Computed values

CH2 + O → CH + OH reaction with all species adsorbed on Cu(111) by RPBE//rev-vdW-DF2 (remark: not checked against measurements) -> ΔEr (each adsorbed species calculated separately) -0.13 eV
diamond cubic Si (space group Fd-3m), S on Si's site next to interstitial Cl, charge 0, spin 1/2, about Cs symmetry by r2SCAN on HSE06 geometries -> integrated spin density summed over all Cl sites 0.03 electrons, integrated spin density summed over all S sites 0.02 electrons, integrated spin density summed over all Si sites 0.95 electrons